H-terminated Si(110) except at the reaction site, reaction SiH2Cl2(g) → SiHCl2* + H* (dissociative adsorption) at two top atoms that face each other across a trough (bare Si and bare Si), surface cell area 1.25 nm² by r2SCAN+rVV10 => TS distance between the two Si atoms that become bonded 2.99 Å, d(H–Si) at the TS (bond formed) 2.25 Å, R(Si-H) in the transition-state geometry, bond broken 1.54 Å, lower bound on ν‡ (imaginary mode, absolute value) 237 cm-1